Simulation summary

* ligand dissociation over Si-terminated NiSi2(111) (*Ni(CH3NC(CH2)NCH3) → *Ni + *CH3NC(CH2)NCH3): optB88-vdW//rev-vdW-DF2 (remark: this method puts whole depositions too far uphill) energy of reaction with all species adsorbed separately -0.31 eV
* t-phase ZrO2 (space group P42/nmc) with 3.12 cation% Ti, stress-free, one quasi-random Zr31TiO64 cell: DFT-HSE06 (remark: not checked against measurements) min(a_pc, b_pc, c_pc) 5.070 angstrom, intermediate axis length of the pseudocubic unit cell 5.070 angstrom, longest pseudocubic lattice constant 5.201 angstrom
* gas-phase abstraction from MoBr4 by CH3 to form MoBr3 and CH3Br: transition-state theory with Eckart tunneling on r²SCAN-D4//ωB97X-D3(BJ) (remark: not checked against measurements) log10(k_∞/cm³ molecule⁻¹ s⁻¹) at 100 °C -13.8, log10(k_∞/cm³ molecule⁻¹ s⁻¹) at 200 °C -13.4, log10(k_∞/cm³ molecule⁻¹ s⁻¹) at 300 °C -13.1, log10(k_∞/cm³ molecule⁻¹ s⁻¹) at 400 °C -12.9
* (0001) surface of β-Si3N4 with 6.0 OH and 6.0 NH groups per square nanometre, ethanol adsorbed, 1.50 nm² cell, gas at 10 Pa: transition-state theory on HSE06-D3(BJ)//r²SCAN+rVV10 (remark: not checked against measurements; the slab has a lower form) log10(θ) at adsorption-desorption equilibrium for the intact molecule, 250 °C, reactions ignored -6.0
* amorphous InGaZnO4, Zn atom (bonded to 4 O and 1 H; to 4 O without the defect; 2.12 Å from the defect) at interstitial H (charge -1; as H on metal; nearest metals In at 1.9 Å, Zn at 2.1 Å, Ga at 2.1 Å, Zn at 2.3 Å and In at 3.1 Å): LAK on r²SCAN geometries (remark: such values missed their lab check; a learned potential made the glass; usually not the lowest form at this charge) C_Q(⁶⁷Zn) 19.9 MHz
* GaN (space group P63mc) with 1.39% Te occupancy of the N sites (6.1×10²⁰ Te atoms per cm³), periodic array of neutral dopants, at the undoped r2SCAN lattice, no spin-orbit coupling: TASK on r²SCAN geometries (remark: the same calculation in HSE06 missed its lab check) ε_F − ε_v 3.835 eV, shift of the absorption edge to higher energy 0.980 eV, optical (conductivity) effective mass of electrons 0.367 m₀, unscreened plasma energy ħω_p 1.51 eV
* gaseous WCl5(NHMe2), name: pentachloro(dimethylamine)tungsten: ωB97M-V//ωB97X-D3(BJ) (remark: not checked against measurements; far from the other functionals) VIE 8.42 eV, adiabatic IP 8.24 eV
* HfO2 (hafnium oxide) (P2_1/c, monoclinic), baddeleyite structure, axes a < b < c, β = 100°, in compression along [001], other stresses relaxed: DFT-r2SCAN length of the most stretched Hf–O bond at 0% compressive strain 2.043 angstrom, length of the most stretched Hf–O bond at 0.8% compressive strain 2.047 angstrom, length of the most stretched Hf–O bond at 2% compressive strain 2.055 angstrom, length of the most stretched Hf–O bond at 4% compressive strain 2.067 angstrom, length of the most stretched Hf–O bond at 6% compressive strain 2.079 angstrom, length of the most stretched Hf–O bond at 8% compressive strain 2.090 angstrom